Q: What does r²SCAN give for hexagonal CoNi6Pt (P-6m2)?
A: The absolute value of the spin moment μS at the Co site (SOC included) is 2.13 Bohr magnetons, the absolute value of the spin moment μS at the Ni site (SOC included) is 0.83 Bohr magnetons, the absolute value of the spin moment μS at the Pt site (SOC included) is 0.39 Bohr magnetons and the net spin moment with SOC is 6.99 μB per formula unit.

Task: estimate the r²SCAN+rVV10 result for orthorhombic FrScPuSe5 (Cmcm).
Answer: absolute value of the spin moment μS at the Pu site (SOC included) 3.97 Bohr magnetons

Task: estimate the r²SCAN result for tetragonal BaCaLa2Rh (P4/mmm).
Answer: N(EF) 0.87 per eV per atom

Task: estimate the GW (G0W0 from r²SCAN) result for leiteite (zinc metaarsenite).
Answer: calculated electronic band gap 5.78 eV

Q: What does r²SCAN give for monoclinic Ba3PdPt (C2/m)?
A: The nearest-neighbour Pd–Pd distance is 2.80 Å and the dNN(Ba–Pt) is 3.11 Å.

Task: estimate the r²SCAN result for SrPdZnGa2 (I-4m2).
Answer: mean atoms-in-molecules (AIM) basin volume for Sr 18.9 Å³, mean atoms-in-molecules (AIM) basin volume for Pd 23.2 Å³, mean atoms-in-molecules (AIM) basin volume for Zn 18.1 Å³ and mean atoms-in-molecules (AIM) basin volume for Ga 20.4 Å³

Task: estimate the r²SCAN result for Cr2FeRhN (Pmm2).
Answer: G 95.6 GPa, Young's modulus (Y) 242 GPa, Poisson ratio 0.26, ρ 7.79 g/cm3, bulk modulus 170 GPa and elastic anisotropy index Aᵁ 0.15

Q: What does r²SCAN give for tetragonal Mn4Pd15Au (P4/mmm)?
A: The absolute value of the spin moment μS at the Mn site (SOC included) is 4.18 Bohr magnetons.